Computed values

When cubic palladium bismuth arsenide PdBiAs in P2_13 is calculated with SCAN+rVV10 (remark: doubtful: it includes the strain energy of another functional's geometry), the formation energy from the elements is -0.25 eV atom⁻¹.
We ran SOGGA on tetragonal magnesium palladium telluride MgPd5Te in P4/mmm and found that its mean density of states in a window of roughly ±0.4 eV centred on EF is 0.306 states/eV per atom.
We ran DFT (LDA) on a thin (110)-oriented layer of intermetallic HfAuAg (t ≈ 8 Å, outermost Ag atoms replaced with Hg) and found that its WF is 4.37 eV.
We ran DFT-r2SCAN on Ba4Sr8Mg3In in I4mm and found that its mean density of states in a window of roughly ±0.4 eV centred on EF is 1.052 states/eV per atom.
When RbCl3 in P-1 is calculated with DFT (LDA), the calculated band gap is 2.17 eV.
When SrAg5In in I-4m2 is calculated with SevenNet-0 (machine-learned potential) (remark: without LO-TO splitting), the highest optical phonon frequency at Γ is 165 cm-1.
We ran SevenNet-0+D3(BJ) (machine-learned potential) on Ge on the Al site in monoclinic AlAgSe2O8 in C2/m (1/4 substitution) and found that its substitution energy is 3.94 eV.
We ran DFT-r2SCAN on trigonal HgCdSSe in P3m1 and found that its formation energy from the elements is -0.49 eV atom⁻¹.